First-principles data

HfTi3Si2Ge2 (space group Pm), uniaxial strain ε = +2% along [100] by DFT (LDA) → density of states within about 0.2 eV of the Fermi level 0.297 states/eV per atom